Computed values

| crystal | symmetry | functional | net magnetic moment μ [μB/atom] |
|---|---|---|---|
| V2O3F | Cc | r2SCAN+U+rVV10 | 0.5 |
| Mn2RhPt | I4/mmm | r2SCAN | 0.0 |